Simulation summary

Crystal & Space group & Method & Result \\
\hline
L21 Co2MnSb & - & r²SCAN & r²SCAN-calculated μ_0M_s 1.31 T \\
F4FeTl & P4/mmm & r²SCAN & r²SCAN-calculated μ_0M_s 0.00 T \\
MnReSi & P-62m & r²SCAN & r²SCAN-calculated μ_0M_s 0.00 T \\
Cr2RbSbSe2 & P-6m2 & r²SCAN & r²SCAN-calculated μ_0M_s 0.00 T \\
dicobalt nitride & Pnnm & r²SCAN & r²SCAN-calculated μ_0M_s 0.00 T \\
F6MnPb & R-3m & r²SCAN & r²SCAN-calculated μ_0M_s 0.00 T \\
ScWF6 & P4/m & r²SCAN & r²SCAN-calculated μ_0M_s 0.00 T \\
Br7Fe2Rb & C2 & r²SCAN & r²SCAN-calculated μ_0M_s 0.00 T \\
F6FeTl3 & Fm-3m & r²SCAN & r²SCAN-calculated μ_0M_s 0.00 T \\
rubidium iron tetrafluoride & P-6m2 & r²SCAN & r²SCAN-calculated μ_0M_s 0.00 T \\
double perovskite bismuth iron chromium oxide & - & r²SCAN & r²SCAN-calculated μ_0M_s 0.19 T \\
dicobalt phosphide & Amm2 & r²SCAN & r²SCAN-calculated μ_0M_s 0.00 T \\
double perovskite Ba2MnMoO6 & Fm-3m & r²SCAN & r²SCAN-calculated μ_0M_s 0.00 T \\
Cs2NaFeF6 & Fm-3m & r²SCAN & r²SCAN-calculated μ_0M_s 0.00 T \\
BFeW & Pnma & r²SCAN & r²SCAN-calculated μ_0M_s 0.00 T \\
CrMoCl4F2 & P4/m & r²SCAN & r²SCAN-calculated μ_0M_s 0.00 T \\
I6Li2Tc & C2/m & r²SCAN & r²SCAN-calculated μ_0M_s 0.00 T \\
VWCl5 & Cm & r²SCAN & r²SCAN-calculated μ_0M_s 0.00 T \\
layered lithium iron dioxide & R-3m & r²SCAN & r²SCAN-calculated μ_0M_s 0.00 T \\
LaMnTl & P4/nmm & r²SCAN & r²SCAN-calculated μ_0M_s 0.00 T \\
Ba3FeO7Os & I4mm & r²SCAN & r²SCAN-calculated μ_0M_s 0.00 T \\
inverse trirutile Cr2O6W & - & r²SCAN & r²SCAN-calculated μ_0M_s 0.00 T \\
IrSiV & Pnma & r²SCAN & r²SCAN-calculated μ_0M_s 0.00 T \\
westerveldite (iron monoarsenide) & - & r²SCAN & r²SCAN-calculated μ_0M_s 0.00 T \\
TiNiSi-type CoMnSi & - & r²SCAN & r²SCAN-calculated μ_0M_s 1.28 T \\
rhombohedral double perovskite CrO6OsSr2 & - & r²SCAN & r²SCAN-calculated μ_0M_s 0.00 T \\
Li3FeO4 & P2/c & r²SCAN & r²SCAN-calculated μ_0M_s 0.00 T \\
Ruddlesden-Popper Fe2O6Sr3 & - & r²SCAN & r²SCAN-calculated μ_0M_s 0.00 T \\
CrRbTe2 & R3m & r²SCAN & r²SCAN-calculated μ_0M_s 0.29 T \\
C14 Laves phase Fe2Ta & - & r²SCAN & r²SCAN-calculated μ_0M_s 1.24 T; magnetocrystalline anisotropy field from self-consistent r2SCAN calculations 1.1 T; theoretical limit of the maximum energy product (self-consistent r2SCAN) 306 kJ/m³; magnetic hardness parameter κ (self-consistent r2SCAN) 0.68 \\
FePtF5 & P-1 & r²SCAN & r²SCAN-calculated μ_0M_s 0.00 T \\